| Formula | Symmetry | System | Functional | Remark | Result |
|---|---|---|---|---|---|
| ferroelectric orthorhombic HfO₂ | - | Y incorporated on the Hf sublattice, charge 0, spin 1/2, about C1 symmetry, nucleus: O with 2 Hf at 2.02 to 2.13 Å and 1 Y at 2.43 Å, 2.34 Å from the atom with the most spin | DD-PBE0 on HSE06 geometries | a lower, rearranged state exists; the defect's images may have set the spin's place; the electron may be partly the host's own | a_iso(¹⁷O) -38.4 MHz; anisotropic part b of the ¹⁷O hyperfine interaction (A∥ = a_iso + 2b) -59.1 MHz; ¹⁷O quadrupolar coupling constant CQ -6.08 MHz; spin density integrated over the atom's Voronoi cell 0.368 electrons |
| Rh-doped Σ5 (210)[001] symmetric tilt grain boundary of bcc Mo | - | most compressed Mo substitutional site, solute coverage 1/0.89 nm⁻² | r2SCAN | this method missed its lab check | impurity segregation energy with respect to the substitutional position in bulk Mo (negative = attractive) -0.90 eV |
| amorphous In-Ga mixed oxide with a molar In-to-Ga ratio of 1:1 | - | O atom (neighbours Ga at 2.01 Å (which has 5 O), In at 2.12 Å (5 O), In at 2.16 Å (5 O), In at 2.32 Å (5 O); 2.4 Å from the defect) at an O vacancy (charge +2; the missing O was bonded to 1 In and 2 Ga; nearest metals Ga at 1.9 Å, Ga at 2.1 Å, In at 2.4 Å, In at 3.4 Å and In at 3.6 Å) | r2SCAN with a full core hole | such values missed their lab check; a learned potential made the glass | defect-induced shift of the same atom's O K-edge onset 0.68 eV; defect-induced shift of the same atom's O K-edge absorption centroid -0.16 eV |
| low quartz (SiO₂) | - | O vacancy adjacent to S incorporated on the O sublattice, charge -1, spin 1/2, about C1 symmetry, nucleus: O with 2 Si at 1.60 to 1.62 Å, 3.17 Å from the atom with the most spin | HSE06 | a lower, rearranged state exists | p-orbital spin population in the atom's PAW sphere 0.006 electrons |
| monoclinic Ga₂O₃ | - | Si incorporated on the Ga sublattice adjacent to Be incorporated on the Ga sublattice, net charge 0, gallium site of coordination number 4, defect symmetry C1 | r2SCAN | - | interatomic distance d_Si–O from the defect Si, averaged over 4 adjacent O atoms 1.657 angstrom; interatomic distance d_Be–O from the defect Be, averaged over 2 adjacent O atoms 1.657 angstrom; net spin magnetic moment 0 μB |
| single S atom adsorbed on monolayer 1T-SnS₂ | - | - | rev-vdW-DF2 | not checked against measurements | E_ads (vs. isolated atom, negative = bound) -2.266 eV |
| amorphous Ga-Zn mixed oxide with a molar Ga-to-Zn ratio of 1:1 | - | Zn atom (bonded to 4 O at 1.95 to 2.03 Å), quenched, defect-free, sample ID 7 | r2SCAN | such values missed their lab check; a learned potential made the glass | ⁶⁷Zn C_Q 9.7 MHz; η (EFG) 0.60 |
| Mg3CdTe4 | P-43m | interstitial O, an ordered alloy | DD-RSH-CAM | a lower state may be missing; this method missed its lab check | max. stable charge state q 1 e; minimum stable charge state -2 e |